Calculated properties

Within HSE, InCoS2 (space group P63/mmc) is found to have a calculated bandgap of 0.00 eV.